Calculations on MnBiS₂Br [C2/m] with PBEsol (remark: not the ground state) yield a net magnetization of 1.00 μB/atom.

With PBEsol, we obtain for MgZn2HgSeTe3 [Pm] a bulk elastic modulus of 47 GPa.